CdLa2SiO6 (space group R-3), on the lattice of MgLa2SiO6 by r²SCAN (remark: without LO-TO splitting) → highest zone-center phonon 869 cm⁻¹
delafossite ScCuO2 (space group R-3m) by rigid-ion Morse (force field) (remark: without LO-TO splitting) → highest zone-center phonon 823 cm⁻¹
Pt7Sn (space group Fm-3m) by GFN1-xTB (tight binding) (remark: without LO-TO splitting) → highest zone-center phonon 177 cm⁻¹
InGa4Sb3As2 (space group R3m) by r²SCAN (remark: without LO-TO splitting) → highest zone-center phonon 248 cm⁻¹
Sc2InAlN4 (space group C2/m), -2.4% [100] uniaxial strain, lateral dimensions fixed by r²SCAN (remark: without LO-TO splitting) → highest zone-center phonon 685 cm⁻¹
BaAl2Te2Se2 (space group Pnc2) by GGA-PBEsol (remark: without LO-TO splitting) → highest zone-center phonon 398 cm⁻¹
Y2MoO2 (space group I4/mmm) by r²SCAN (remark: not the ground state; without LO-TO splitting) → highest zone-center phonon 518 cm⁻¹
Hf2RhPt3 (space group P4mm) by MACE-MPA-0 (machine-learned potential) (remark: without LO-TO splitting) → highest zone-center phonon 151 cm⁻¹